First-principles data

According to r2SCAN, the (110) face of SrCuGe3 (I4mm) has an E_vac − EF of 3.86 eV.
At the r2SCAN level, TaNbV (Fmm2) shows a largest site-resolved magnetic moment of 1.24 Bohr magnetons, a μ_0M_s of 0.00 T, an absolute DOS spin polarization at EF of 0.00 % and an E(lowest non-FM order) − E(FM) of -36 meV per magnetic atom.